r²SCAN gives P substituting for Si at the (113) twin boundary in C54 TiSi₂ (1.4 at./nm² of solute, a < b < c) a shortest P-Ti distance of 2.41 Å, a shortest P-Si distance of 2.44 Å, a Bader charge of the P solute of -1.48 e and an expansion normal to the boundary, relative to the clean one of 0.00 Å.